{"formula": "BaWO4(001)/tetragonal PbTiO3(100)", "xc": "r²SCAN+rVV10 with HSE06 band edges", "valence offset (film less substrate) [eV]": -2.30, "conduction offset (film less substrate) [eV]": 1.06}
{"formula": "SrHfO3(001)/cubic CdS(110)", "xc": "r²SCAN+rVV10 with HSE06 band edges", "valence offset (film less substrate) [eV]": -1.28, "conduction offset (film less substrate) [eV]": 2.36}
{"formula": "Pn-3m Cu2O(111) on I-42d MgGeP2(100)", "xc": "r²SCAN+rVV10 with HSE06 band edges", "valence offset (film less substrate) [eV]": -0.0275, "conduction offset (film less substrate) [eV]": -0.161}
{"formula": "YOF(0001)/Nb2O5(001)", "xc": "r²SCAN+rVV10 with HSE06 band edges", "valence offset (film less substrate) [eV]": 0.236, "conduction offset (film less substrate) [eV]": 2.79}
{"formula": "NaCl(100)/GaAs(100)", "xc": "r²SCAN+rVV10 with HSE06 band edges", "valence offset (film less substrate) [eV]": -3.51, "conduction offset (film less substrate) [eV]": 1.87}
{"formula": "BaF2(110)/HfSiO4(100)", "xc": "r²SCAN+rVV10 with HSE06 band edges", "valence offset (film less substrate) [eV]": -1.39, "conduction offset (film less substrate) [eV]": 0.157}
{"formula": "P4/nmm SnO(001) on P21/c La2Si2O7(011)", "xc": "r²SCAN+rVV10 with HSE06 band edges", "valence offset (film less substrate) [eV]": 1.82, "conduction offset (film less substrate) [eV]": -4.89}
{"formula": "P63mc CdBr2(0001) on Fm-3m BaSe(100)", "xc": "r²SCAN+rVV10 with HSE06 band edges", "valence offset (film less substrate) [eV]": -3.09, "conduction offset (film less substrate) [eV]": -1.87}